First-principles data

(2×2)-O/Ru(0001) (0.25 ML, hcp hollow), Br atom (bonded to Ti, and to 2 Ru of the surface; Br-Ti 2.61 Å, Br-surface Ru 2.60 to 2.75 Å) of intact adsorbed TiBr4, coverage = 0.99/nm2 by PBEsol ΔSCF on r2SCAN+rVV10 geometries (remark: its lab check passed, but had no case like this; partly dissociated, with a bond stretched by over 18%; at best metastable, as a reacted form is lower; a bond of the surface opens) -> Br 3d5/2 BE (vs. EF, one-point calibration to experiment) 69.47 eV